First-principles data

Formula	Symmetry	System	Theory	Result
Au2 Cu1 Ga1 Sc4(11-20) slab	R-3m	11.7 Å film	DFT (r2SCAN)	density of states within about 0.2 eV of the Fermi level 0.742 states/eV per atom
δ-Pd2Al3	P-3m1	-	DFT (r2SCAN)	density of states within about 0.2 eV of the Fermi level 0.213 states/eV per atom
Mg1 Zn2(001) slab	C2/c	4.8 Å film	DFT-PBEsol	density of states within about 0.2 eV of the Fermi level 0.450 states/eV per atom
Co5 Ru2	-	(0001)-cut slab, about 14 Å thick ({111} on the underlying cubic axes)	HISS	density of states within about 0.2 eV of the Fermi level 0.272 states/eV per atom; spin polarisation near the Fermi level -4.01 %; largest spin moment on one atom 2.236 μB